Measurements on CoSi2 (Fm-3m) at ambient pressure find a = 5.365 Å (300 K). Measurements on CoSi2 (cubic, Fm-3m) at ambient pressure find a density of 5 g/cm³. When fluorite-type CoSi2 in Fm-3m (P = 2 GPa) is calculated with r2SCAN, the a-axis length is 5.296 angstrom, the mass density is 5.146 g cm⁻³, the average nearest-neighbor distance is 2.293 angstrom, the minimum first-shell distance around Co is 2.293 angstrom, the longest Co bond length in the first coordination shell is 2.293 angstrom and the relative change in volume ΔV/V_0 is -0.970 %.

When WGe2 in I4/mmm is calculated with PBE, the lowest ω_opt(Γ) (< 0 if imaginary) is 162.1 cm⁻¹.

We ran MACE-MPA-0+D3(BJ) (machine-learned potential) on a freestanding sheet of MoSe2 (+1% equibiaxial in-plane strain) and found that its E_strain is 2.537 meV per atom and its mean in-plane 2D stress (positive = tensile) is 1.259 N/m.

When MoW in Pmmm (-3% biaxial strain parallel to (100)) is calculated with PBEsol, the a-axis length is 3.218 angstrom, the b is 4.313 angstrom, the lattice parameter c is 8.630 angstrom, the mass density is 15.52 g cm⁻³, the average nearest-neighbor distance is 2.690 angstrom and the minimum first-shell distance around W is 2.689 angstrom.